{"compound": "Be2 F6 Zn1", "space_group": "C222, no. 21", "system": "+2.4% biaxial strain in the (001) plane", "method": "TPSS", "reciprocal of the direction-averaged inverse hole effective mass [m0]": 4.062}
{"compound": "SnCl4 (tin tetrachloride)", "space_group": "P2/c, no. 13", "system": "on the lattice of ZrCl4", "method": "PBE+D3(BJ)", "remark": "doubtful", "reciprocal of the direction-averaged inverse hole effective mass [m0]": 2.388}
{"compound": "H2 K1 O3 P1 S1", "space_group": "Cm, no. 8", "method": "PBEsol", "remark": "doubtful", "reciprocal of the direction-averaged inverse hole effective mass [m0]": 7.111}
{"compound": "Al4 Cd1 O8 Zn1", "space_group": "F-43m, no. 216", "system": "+3% uniaxial strain along [110]", "method": "PBE", "remark": "doubtful", "reciprocal of the direction-averaged inverse hole effective mass [m0]": 0.888}
{"compound": "ordered In0.75Ga0.25Te", "space_group": "I422, no. 97", "method": "r2SCAN", "reciprocal of the direction-averaged inverse hole effective mass [m0]": 0.355}
{"compound": "ordered Ga0.25Al0.75N", "space_group": "Pm, no. 6", "system": "+2.4% shear strain between [100] and [010]", "method": "PBEsol", "reciprocal of the direction-averaged inverse hole effective mass [m0]": 0.752, "E_strain [meV atom⁻¹]": 1.991, "shearing stress (τ) [GPa]": 2.486}
{"compound": "Cl4 I2 Li3 Na3", "space_group": "P2/m, no. 10", "system": "-1.5% biaxial strain in the (100) plane", "method": "PBEsol", "reciprocal of the direction-averaged inverse hole effective mass [m0]": 0.606, "E_strain [meV atom⁻¹]": 1.958, "mean in-plane stress σ∥ (positive = tensile) [GPa]": -0.772}
{"compound": "Pt1 S4 Sn1", "space_group": "P2/m, no. 10", "method": "PBE+D3(BJ)", "reciprocal of the direction-averaged inverse hole effective mass [m0]": 0.500}
{"compound": "H8 Li2 Ti1 Zn1", "space_group": "P-1, no. 2", "system": "+3% uniaxial strain along [001]", "method": "PBE", "reciprocal of the direction-averaged inverse hole effective mass [m0]": 1.190}
{"compound": "O8 Sn3 Zn2", "space_group": "C2/m, no. 12", "system": "at 4.5 GPa", "method": "PBEsol", "remark": "doubtful", "reciprocal of the direction-averaged inverse hole effective mass [m0]": 2.474}
{"compound": "ordered Ge1.5Sn1.5N4", "space_group": "Pm, no. 6", "method": "TPSS", "remark": "doubtful", "reciprocal of the direction-averaged inverse hole effective mass [m0]": 2.111}
{"compound": "ordered Ga0.8Al0.2P", "space_group": "Cm, no. 8", "system": "+1% biaxial strain in the (001) plane", "method": "PBEsol", "reciprocal of the direction-averaged inverse hole effective mass [m0]": 0.212}